Calculated properties

Task: estimate the r2SCAN result for PtTl2IBr5 (I4mm, No. 107) (remark: doubtful).
Answer: one-third of the trace of the high-frequency dielectric tensor 5.131 and orientationally averaged refractive index in the long-wavelength limit 2.265

Task: estimate the PET-MAD-S 1.6 (machine-learned potential) result for AgSrSi3 (I4mm, No. 107) (+2.4% (110) biaxial strain).
Answer: lowest optical-branch frequency at the BZ center (negative for an imaginary mode) 80.17 cm-1

Task: estimate the PBEsol result for ZrMoNiSi3 (Amm2).
Answer: E_f -0.53 eV per atom

Task: estimate the HSE06 result for TaV (P4/nmm, No. 129) (at the lattice parameters of VW).
Answer: electronic DOS in a window of about ±0.2 eV centered on the Fermi energy 1.106 states/eV per atom and Fermi velocity averaged over the Fermi surface 5.125 10⁵ m/s

Q: What does r2SCAN give for α-Ti (P63/mmc, No. 194) (+1% strain applied along the [11-20] axis) (remark: without LO-TO splitting)?
A: The maximum zone-center phonon frequency (no LO-TO splitting) is 171 cm-1.

Task: estimate the r2SCAN result for CuRhMg4 (I422, No. 97) (+6.75% shear, axes [110] and [001]).
Answer: average nearest-neighbor distance 2.640 Å, shortest Mg–X distance (X in the first shell) 2.619 Å and maximum distance from Mg to its first-shell neighbors 3.610 Å

Q: What does r2SCAN give for In4Ga4Sr3Ba (Pm, No. 6)?
A: The lowest optical-branch frequency at the BZ center (negative for an imaginary mode) is 61.46 cm-1.

Task: estimate the r2SCAN result for Al3Pd2Y (P6/mmm, No. 191) (+1.5% (10-10) biaxial strain) (remark: without LO-TO splitting).
Answer: maximum zone-center phonon frequency (no LO-TO splitting) 449 cm-1

Q: What does PET-MAD-S 1.6 (machine-learned potential) give for Ca2TeF2 (I4/mmm, No. 139) (remark: without LO-TO splitting)?
A: The maximum zone-center phonon frequency (no LO-TO splitting) is 326 cm-1.

Q: What does PET-OMAD-S (machine-learned potential) give for ZnV2Nb3 (Cmmm, No. 65)?
A: The v_t (polycrystal) is 2.150 km/s and the θ_D from the mean sound velocity is 290.7 K.

Task: estimate the PET-MAD-S 1.6 (machine-learned potential) result for SnGeSSe (Cm, No. 8).
Answer: highest Gamma-point phonon wavenumber of the calculated cell 241.7 cm-1

Q: What does r2SCAN give for AlInSc2N4 (P3m1, No. 156)?
A: The lowest optical-branch frequency at the BZ center (negative for an imaginary mode) is 86.46 cm-1.

Q: What does HSE06 give for Al3ZnY3Si2 (P-62m, No. 189)?
A: The B_0 is 88 GPa.

Task: estimate the r2SCAN result for InTlThF6 (P-6, No. 174).
Answer: mass density 7.068 g cm⁻³, average nearest-neighbor distance 2.441 Å, unit-cell parameter a 6.854 Å, unit-cell edge length c 3.842 Å, average bond length from Tl to its 9 closest atoms 2.900 Å and average bond length from In to its 9 closest atoms 2.918 Å

Q: What does PBEsol give for Zr4Rh4AsP3 (P-43m)?
A: The hole eff. mass (directional harmonic avg.) is 0.381 m_e, the polycrystalline shear modulus in the Voigt-Reuss-Hill approximation is 62.56 GPa, the VRH-averaged elastic modulus E is 167.4 GPa, the highest Gamma-point phonon wavenumber of the calculated cell is 301.4 cm-1, the ZrRhAs–ZrRhP mixing energy (F-43m endmembers as reference) is 3.490 meV per atom and the Poisson's ratio (Voigt–Reuss–Hill average) is 0.338.

Task: estimate the HISS result for ZnAl2Se4 (I-42m) (-2% biaxial strain in the (110) plane) (remark: without LO-TO splitting).
Answer: maximum zone-center phonon frequency (no LO-TO splitting) 428 cm-1